Calculated properties

| compound | symmetry | case | functional | remark | E − E(R$\bar{3}$c) [meV/atom] |
|---|---|---|---|---|---|
| CO$_2$ | P4$_2$/mnm, No. 136 | started as P42/mnm | GAM | doubtful: it includes the strain energy of another functional's geometry | -2.25 |
| Sc$_2$O$_3$ | R$\bar{3}$, No. 148 | - | rigid-ion Morse (force field) | - | 97.79 |
| Ni$_3$C | Pnma, No. 62 | - | AM05 | doubtful: it includes the strain energy of another functional's geometry | 7.92 |